crystal, symmetry, functional, result
LiPdF₃, Immm, HSE06, theoretical band gap 1.98 eV
Y4Pd2Zn, R-3m, r2SCAN, volume 24.3 Å³ per atom
MgTiO(BO3), P21/c, r2SCAN+U, energy above hull 0.0 meV/atom; density 3.52 g/cm³
TaRu3, P-6m2, r2SCAN, mean Bader basin volume (Ta) 14.4 Å³; mean Bader basin volume (Ru) 14.7 Å³